Q: What does r²SCAN give for ordered Cs<sub>0.5</sub>Li<sub>0.5</sub>NH<sub>2</sub>SO<sub>3</sub> (No. 2)?
A: The mean Bader charge on cesium atoms is 0.92 e, the mean Bader charge on lithium atoms is 0.91 e, the mean Bader charge on nitrogen atoms is -1.38 e, the mean Bader charge on hydrogen atoms is 0.45 e, the mean Bader charge on sulfur atoms is 3.89 e and the mean Bader charge on oxygen atoms is -1.45 e.

Q: What does r2SCAN+rVV10 give for At<sub>2</sub>GeH<sub>2</sub> (No. 12)?
A: The mean Bader charge on germanium atoms is 0.59 e, the mean Bader charge on hydrogen atoms is -0.01 e and the mean Bader charge on astatine atoms is -0.28 e.